Computed values

Cs3W5S10F3 (C2, no. 5) | r²SCAN+rVV10 | total magnetic moment per atom: 0.0 Bohr magnetons per atom